We ran r2SCAN+rVV10 on BaGaBi2 (C2/c) and found that its V/N is 33 A^3/atom.
When monoclinic Co1 S4 Ti2 (C2/m, no. 12) is calculated with r²SCAN, the V/N is 16 A^3/atom.
When RaCa3Ti4O12 (P4/mmm) is calculated with r2SCANh, the V/N is 12 A^3/atom.
We ran r2SCANh on rhombohedral Al1 Ga3 O6 (R$\bar{3}$, no. 148) and found that its V/N is 9 A^3/atom.
When Ge5Te6 (R-3m) is calculated with rev-vdW-DF2, the V/N is 27 A^3/atom.
When orthorhombic Ga3 La2 Pd1 (Pmc2$_{1}$, no. 26) is calculated with r2SCAN+rVV10, the V/N is 22 A^3/atom.
When Hf3BeN (Cmcm) is calculated with r²SCAN, the V/N is 15 A^3/atom.
When monoclinic Mn1 O6 Si2 Zn1 (C2/c, no. 15) is calculated with r²SCAN, the V/N is 11 A^3/atom.
We ran r2SCAN+rVV10 on hexagonal Al1 In1 S2 Se1 (P6$_{1}$, no. 169) and found that its V/N is 24 A^3/atom.
We ran r2SCAN+rVV10 on monoclinic Au2 In1 Te3 (Cc, no. 9) and found that its V/N is 32 A^3/atom.
When orthorhombic La3 Sn2 Zn1 (Cmcm, no. 63) is calculated with r2SCAN+rVV10, the V/N is 31 A^3/atom.
When hexagonal La1 Tl1 Zn1 (P6$_{3}$/mmc, no. 194) is calculated with r²SCAN, the V/N is 26 A^3/atom.
We ran r²SCAN on Ho4PtCu3 (Im-3m) and found that its V/N is 20 A^3/atom.
We ran r2SCAN+rVV10 on Sn6Se5 (C2/m) and found that its V/N is 27 A^3/atom.
We ran optB88-vdW on CaGa (Cmcm) and found that its V/N is 25 A^3/atom.
When tetragonal tristrontium aluminate (Sr$_{3}$Al$_{2}$O$_{6}$) (I4/mmm, no. 139) is calculated with HSE, the V/N is 13 A^3/atom.